DFT results

the reaction C$_2$F$_3$(g) → C$_2$F$_2$(g) + F(g) (parent molecule: trifluorovinyl radical) was studied in ωB97M-V//ωB97X-D3(BJ) (remark: not checked against measurements), where its dissociation energy at 0 K equals 3.17 eV.